With PBEsol, we obtain for HgZnSeTe in P3m1 (-1.5% biaxial strain in the (11-20) plane) (remark: without LO-TO splitting) a highest optical phonon frequency at Γ of 212 cm^-1. Calculations on beta-Zr2N2S (under +0.75% shear between [1-100] and [11-20]) with r²SCAN (remark: without LO-TO splitting) yield a highest optical phonon frequency at Γ of 647 cm^-1.